Calculated properties

Task: estimate the DFT-HSE06 result for W_i in wurtzite AlN (remark: further charges may be stable).
Answer: ZPL position for hole capture by a center of charge +1 2.94 eV, Franck-Condon shift d_FC for capture of a hole by a center of charge +1 0.61 eV, mean phonon energy ħω for hole capture at q = +1 88 meV, classical NMP hole-capture barrier (initial charge state +1) 2.21 eV and full width at half maximum of the emission band at 300 K for hole capture at charge +1 0.56 eV